Calculated properties

| crystal | symmetry | case | method | remark | result |
|---|---|---|---|---|---|
| C10H24Cu2N4O8 | P-1, triclinic | - | HSE12s | not the ground state; doubtful | hole effective mass mh* harmonically averaged over directions 2.528 m0 |
| ordered LaNiSn0.5Si0.5N | P4mm, tetragonal | - | hybrid DFT (HSE06) | - | bulk modulus B0 129 GPa |
| Sc3Hf2TaIr6 | Cmmm, orthorhombic | - | SevenNet-l3i5 (machine-learned potential) | - | bulk modulus B0 166 GPa |
| OCl2 | I41/amd | at 2 GPa | GLLB-SC | doubtful | hole effective mass mh* harmonically averaged over directions 2.648 m0 |